| crystal | system | method | remark | result |
|---|---|---|---|---|
| clean GaN(10-10) | ordered monolayer of the phosphonic acid C10H6F17O3P (R-PO(OH)2 → RPO3H* + H*, R = 1H,1H,2H,2H-perfluorodecyl, H* on a surface anion), areal density 2.03 nm⁻², 1-molecule supercell | BEEF-vdW on rev-vdW-DF2 geometries | not checked against measurements; protons moved, so the layer isn't quite the equation's product | grafting energy per molecule from the vapour onto the ungrafted surface (favourable when negative) -5.63 eV |
| bare Ir(111) | ordered monolayer of the thiol C12H10S (R-SH → RS* + ½ H2, R = biphenyl-4-yl), 5.24 molecules per nm², 2 per cell | BEEF-vdW on rev-vdW-DF2 geometries | not checked against measurements; a thicker slab probably binds a little more strongly | grafting energy per molecule from the vapour onto the ungrafted surface (favourable when negative) -1.05 eV |
| adsorbate-free Nb(110) surface | ordered monolayer of the thiol C8H18S (R-SH → RS* + ½ H2, R = octyl), areal density 3.72 nm⁻², 2-molecule supercell | optB88-vdW on rev-vdW-DF2 geometries | not checked against measurements | grafting energy per molecule from the vapour onto the ungrafted surface (favourable when negative) -3.51 eV |
| pristine (110) surface of rutile TiO2 | ordered monolayer of the phosphonic acid C12H24F3O3P (R-PO(OH)2 → RPO3H* + H*, R = 12,12,12-trifluorododecyl, H* on a surface anion), areal density 3.49 nm⁻², 2-molecule supercell | rev-vdW-DF2 | not checked against measurements; sensitive to the slab's thickness; protons moved, so the layer isn't quite the equation's product | grafting energy per molecule from the vapour onto the ungrafted surface (favourable when negative) -3.30 eV; grafting energy per unit area from the vapour onto the ungrafted surface (negative = favourable) -11.5 eV/nm² |
| adsorbate-free Pt(111) surface | ordered monolayer of the amine C10H6F17N (R-NH2 → RNH2*, R = 1H,1H,2H,2H-perfluorodecyl), areal density 3 nm⁻², 1-molecule supercell | optB88-vdW on rev-vdW-DF2 geometries | not checked against measurements | grafting energy per molecule from the vapour onto the ungrafted surface (favourable when negative) -2.35 eV |
| adsorbate-free Al(111) surface | ordered monolayer of the thiol C12H10S (R-SH → RS* + ½ H2, R = biphenyl-4-yl), areal density 4.84 nm⁻², 2-molecule supercell | r2SCAN+rVV10 on rev-vdW-DF2 geometries | not checked against measurements; a thicker slab binds a little more weakly | grafting energy per molecule from the vapour onto the ungrafted surface (favourable when negative) -1.68 eV |
| adsorbate-free Co(0001) surface | ordered monolayer of the alcohol C18H38O (R-OH → RO* + ½ H2, R = octadecyl), areal density 4.76 nm⁻², 1-molecule supercell | optB88-vdW on rev-vdW-DF2 geometries | not checked against measurements | grafting energy per molecule from the vapour onto the ungrafted surface (favourable when negative) -2.91 eV |
| adsorbate-free Ti(0001) surface | ordered monolayer of the thiol C12H26S (R-SH → RS* + ½ H2, R = dodecyl), areal density 4.49 nm⁻², 1-molecule supercell | r2SCAN+rVV10 on rev-vdW-DF2 geometries | not checked against measurements; r2SCAN+rVV10's magnetism here may be an artefact; without spin, though the layer may be magnetic | grafting energy per molecule from the vapour onto the ungrafted surface (favourable when negative) -3.94 eV |
| adsorbate-free Cu(100) surface | ordered monolayer of the alcohol C8H18O (R-OH → RO* + ½ H2, R = octyl), areal density 5.26 nm⁻², 2-molecule supercell | rev-vdW-DF2 | not checked against measurements | grafting energy per molecule from the vapour onto the ungrafted surface (favourable when negative) -1.03 eV; grafting energy per unit area from the vapour onto the ungrafted surface (negative = favourable) -5.4 eV/nm²; substrate workfunction (WF) before SAM deposition 4.81 eV |
| adsorbate-free monoclinic ZrO2(001) surface | ordered monolayer of the amine C8H19N (R-NH2 → RNH2*, R = octyl), areal density 3.73 nm⁻², 1-molecule supercell | rev-vdW-DF2 | not checked against measurements; the surface may rebuild to a lower form | grafting energy per molecule from the vapour onto the ungrafted surface (favourable when negative) -2.01 eV; grafting energy per unit area from the vapour onto the ungrafted surface (negative = favourable) -7.5 eV/nm² |
| bare Au(111) | ordered monolayer of the sulfonic acid C10H5F17O3S (R-SO3H → RSO3* + ½ H2, R = 1H,1H,2H,2H-perfluorodecyl), 2.75 molecules per nm², 1 per cell | BEEF-vdW on rev-vdW-DF2 geometries | not checked against measurements; without the herringbone reconstruction | grafting energy per molecule from the vapour onto the ungrafted surface (favourable when negative) -0.69 eV; substrate workfunction (WF) before SAM deposition 5.37 eV |
| bare tetragonal SrTiO3(001), TiO2-ended | ordered monolayer of the sulfonic acid C12H26O3S (R-SO3H → RSO3* + H*, R = dodecyl, H* on a surface anion), areal density 2.2 nm⁻², 2-molecule supercell | BEEF-vdW on rev-vdW-DF2 geometries | not checked against measurements | grafting energy per molecule from the vapour onto the ungrafted surface (favourable when negative) -3.05 eV |
| bare NiAl(110) | ordered monolayer of the phosphonic acid C12H27O3P (R-PO(OH)2 → RPO3* + H2, R = dodecyl), 3.46 molecules per nm², 2 per cell | rev-vdW-DF2 | not checked against measurements; the molecules pull a cation off the surface, and may etch it | grafting energy per molecule from the vapour onto the ungrafted surface (favourable when negative) -3.76 eV; grafting energy per unit area from the vapour onto the ungrafted surface (negative = favourable) -13.0 eV/nm² |
| bare α-Al2O3(0001) slab | ordered monolayer of the thiol C18H38S (R-SH → RS* + H*, R = octadecyl, H* on a surface anion), areal density 2.56 nm⁻², 1-molecule supercell | rev-vdW-DF2 | not checked against measurements | grafting energy per molecule from the vapour onto the ungrafted surface (favourable when negative) -2.84 eV; grafting energy per unit area from the vapour onto the ungrafted surface (negative = favourable) -7.3 eV/nm² |
| pristine (110) surface of rutile SnO2 | ordered monolayer of the amine C12H27N (R-NH2 → RNH2*, R = dodecyl), areal density 4.66 nm⁻², 2-molecule supercell | rev-vdW-DF2 | not checked against measurements; sensitive to the slab's thickness; not every molecule is bonded to the surface | grafting energy per molecule from the vapour onto the ungrafted surface (favourable when negative) -2.21 eV; grafting energy per unit area from the vapour onto the ungrafted surface (negative = favourable) -10.3 eV/nm² |
| adsorbate-free Ta(110) surface | ordered monolayer of the carboxylic acid C7HF5O2 (R-COOH → RCOO* + ½ H2, R = pentafluorophenyl), areal density 3.26 nm⁻², 2-molecule supercell | optB88-vdW on rev-vdW-DF2 geometries | not checked against measurements; a carboxylate has bent over, and binds through its carbon too | grafting energy per molecule from the vapour onto the ungrafted surface (favourable when negative) -4.29 eV |
| clean RuAl(110) | ordered monolayer of the alkyne C10H18 (R-C≡CH → RCC* + ½ H2, R = octyl), areal density 3.99 nm⁻², 1-molecule supercell | rev-vdW-DF2 | not checked against measurements; r2SCAN+rVV10's magnetism here may be an artefact | grafting energy per molecule from the vapour onto the ungrafted surface (favourable when negative) -2.87 eV; grafting energy per unit area from the vapour onto the ungrafted surface (negative = favourable) -11.5 eV/nm²; substrate workfunction (WF) before SAM deposition 4.96 eV |
| bare θ-TaN(0001), ending in Ta | ordered monolayer of the phosphonic acid C10H6F17O3P (R-PO(OH)2 → RPO3H* + ½ H2, R = 1H,1H,2H,2H-perfluorodecyl), 2.69 molecules per nm², 1 per cell | BEEF-vdW on rev-vdW-DF2 geometries | not checked against measurements; the uncoated surface has a lower, rebuilt form; a packing that reacted further is lower, so the layer may not last | grafting energy per molecule from the vapour onto the ungrafted surface (favourable when negative) -3.27 eV |
| unpassivated (10-10) face of wurtzite ZnO | ordered monolayer of the phosphonic acid C11H25O4P (R-PO(OH)2 → RPO3H* + H*, R = 11-hydroxyundecyl, H* on a surface anion), areal density 2.39 nm⁻², 2-molecule supercell | r2SCAN+rVV10 on rev-vdW-DF2 geometries | not checked against measurements; protons moved, so the layer isn't quite the equation's product | grafting energy per molecule from the vapour onto the ungrafted surface (favourable when negative) -4.33 eV |
| unpassivated (0001) face of hexagonal La2O3 | ordered monolayer of the sulfonic acid C4H10O3S (R-SO3H → RSO3* + H*, R = butyl, H* on a surface anion), areal density 3.74 nm⁻², 2-molecule supercell | rev-vdW-DF2 | not checked against measurements; includes a rearrangement of the surface | grafting energy per molecule from the vapour onto the ungrafted surface (favourable when negative) -2.83 eV; grafting energy per unit area from the vapour onto the ungrafted surface (negative = favourable) -10.6 eV/nm² |
| clean MgO(100) | ordered monolayer of the carboxylic acid C13H26O2 (R-COOH → RCOO* + H*, R = dodecyl, H* on a surface anion), areal density 3.25 nm⁻², 2-molecule supercell | rev-vdW-DF2 | not checked against measurements | grafting energy per molecule from the vapour onto the ungrafted surface (favourable when negative) -2.28 eV; grafting energy per unit area from the vapour onto the ungrafted surface (negative = favourable) -7.4 eV/nm² |
| pristine (110) surface of rutile GeO2 | ordered monolayer of the sulfonic acid C12H26O3S (R-SO3H → RSO3* + H*, R = dodecyl, H* on a surface anion), areal density 2.8 nm⁻², 1-molecule supercell | rev-vdW-DF2 | not checked against measurements; sensitive to the slab's thickness | grafting energy per molecule from the vapour onto the ungrafted surface (favourable when negative) -3.18 eV; grafting energy per unit area from the vapour onto the ungrafted surface (negative = favourable) -8.9 eV/nm² |
| bare Ru(10-10) | ordered monolayer of the carboxylic acid C9H18O2 (R-COOH → RCOO* + ½ H2, R = octyl), 4.36 molecules per nm², 1 per cell | r2SCAN+rVV10 on rev-vdW-DF2 geometries | not checked against measurements | grafting energy per molecule from the vapour onto the ungrafted surface (favourable when negative) -2.58 eV; substrate workfunction (WF) before SAM deposition 4.83 eV |
| adsorbate-free Ni(111) surface | ordered monolayer of the phosphonic acid C12H11O3P (R-PO(OH)2 → RPO3H* + ½ H2, R = biphenyl-4-yl), areal density 4.81 nm⁻², 2-molecule supercell | rev-vdW-DF2 | not checked against measurements | grafting energy per molecule from the vapour onto the ungrafted surface (favourable when negative) -2.05 eV; grafting energy per unit area from the vapour onto the ungrafted surface (negative = favourable) -9.8 eV/nm²; substrate workfunction (WF) before SAM deposition 5.36 eV |
| unpassivated (010) face of β-Ga2O3 | ordered monolayer of the carboxylic acid C9H18O2 (R-COOH → RCOO* + H*, R = octyl, H* on a surface anion), areal density 4.37 nm⁻², 3-molecule supercell | rev-vdW-DF2 | not checked against measurements; the uncoated surface has a lower, rebuilt form | grafting energy per molecule from the vapour onto the ungrafted surface (favourable when negative) -2.92 eV; grafting energy per unit area from the vapour onto the ungrafted surface (negative = favourable) -12.7 eV/nm² |
| bare AlN(10-10) | ordered monolayer of the thiol C6HF5S (R-SH → RS* + H*, R = pentafluorophenyl, H* on a surface anion), 2.59 molecules per nm², 2 per cell | BEEF-vdW on rev-vdW-DF2 geometries | not checked against measurements | grafting energy per molecule from the vapour onto the ungrafted surface (favourable when negative) -3.25 eV |
| adsorbate-free Ag(111) surface | ordered monolayer of the sulfonic acid C8H18O3S (R-SO3H → RSO3* + ½ H2, R = octyl), areal density 4.63 nm⁻², 1-molecule supercell | optB88-vdW on rev-vdW-DF2 geometries | not checked against measurements | grafting energy per molecule from the vapour onto the ungrafted surface (favourable when negative) -1.83 eV |
| clean ZrN(100) | ordered monolayer of the thiol C6H6S (R-SH → RS* + ½ H2, R = phenyl), areal density 3.18 nm⁻², 1-molecule supercell | optB88-vdW on rev-vdW-DF2 geometries | not checked against measurements | grafting energy per molecule from the vapour onto the ungrafted surface (favourable when negative) -2.60 eV |
| adsorbate-free Rh(111) surface | ordered monolayer of the amine C4H11N (R-NH2 → RNH2*, R = butyl), areal density 5.36 nm⁻², 1-molecule supercell | BEEF-vdW on rev-vdW-DF2 geometries | not checked against measurements | grafting energy per molecule from the vapour onto the ungrafted surface (favourable when negative) -0.78 eV; substrate workfunction (WF) before SAM deposition 5.36 eV |